Simulation summary

With PBEsol+DMFT, we obtain for Cr3Fe3N2 (P312) (2 + 2 superlattice) a max. long-lived d moment (PM state) of 1.163 Bohr magnetons, a largest instantaneous d-shell moment m_inst of 2.119 Bohr magnetons and a mass enhancement m*/m of 2.251.

Calculations on Co3Ni (P4/mmm) with PBEsol+DMFT yield a max. long-lived d moment (PM state) of 0.805 Bohr magnetons, a largest instantaneous d-shell moment m_inst of 1.616 Bohr magnetons and a mass enhancement m*/m of 2.197.

With PBEsol+DMFT, we obtain for Zr2Mn2Zn6CuHg (R3m) (2 + 2 superlattice) a max. long-lived d moment (PM state) of 2.437 Bohr magnetons and a largest instantaneous d-shell moment m_inst of 2.956 Bohr magnetons.

With PBEsol+DMFT, we obtain for wolframite-type InVO4 (P2/c) a max. long-lived d moment (PM state) of 0.000 Bohr magnetons and a largest instantaneous d-shell moment m_inst of 1.454 Bohr magnetons.

Calculations on MnAsTe2 (#166) (2 + 2 superlattice) with PBEsol+DMFT yield a max. long-lived d moment (PM state) of 3.764 Bohr magnetons and a largest instantaneous d-shell moment m_inst of 3.871 Bohr magnetons.

With PBEsol+DMFT, we obtain for Zn6CuGaTi4 (#10) (1 + 1 superlattice) a max. long-lived d moment (PM state) of 0.715 Bohr magnetons, a largest instantaneous d-shell moment m_inst of 1.825 Bohr magnetons and a mass enhancement m*/m of 1.572.

Calculations on PdPtCo2Si2 (#115) with PBEsol+DMFT yield a max. long-lived d moment (PM state) of 0.193 Bohr magnetons, a largest instantaneous d-shell moment m_inst of 1.389 Bohr magnetons and a mass enhancement m*/m of 1.415.

Calculations on Cr2V2NbTa (#44) (1 + 1 superlattice) with PBEsol+DMFT yield a max. long-lived d moment (PM state) of 0.066 Bohr magnetons, a largest instantaneous d-shell moment m_inst of 1.988 Bohr magnetons and a mass enhancement m*/m of 1.203.

With PBEsol+DMFT, we obtain for sodium titanium disulfide (NaTiS2) (#164) a max. long-lived d moment (PM state) of 0.375 Bohr magnetons, a largest instantaneous d-shell moment m_inst of 1.539 Bohr magnetons and a mass enhancement m*/m of 1.417.

With PBEsol+DMFT, we obtain for CoMnW4Ti2 (#115) (1 + 1 superlattice) a max. long-lived d moment (PM state) of 0.411 Bohr magnetons, a largest instantaneous d-shell moment m_inst of 1.914 Bohr magnetons and a mass enhancement m*/m of 1.273.

With PBEsol+DMFT, we obtain for PtPdFeMg (#47) (1 + 1 superlattice) a max. long-lived d moment (PM state) of 2.804 Bohr magnetons and a largest instantaneous d-shell moment m_inst of 2.925 Bohr magnetons.

Calculations on Mn2NiPdAl4 (Pmmm) (1 + 1 superlattice) with PBEsol+DMFT yield a max. long-lived d moment (PM state) of 2.377 Bohr magnetons and a largest instantaneous d-shell moment m_inst of 2.815 Bohr magnetons.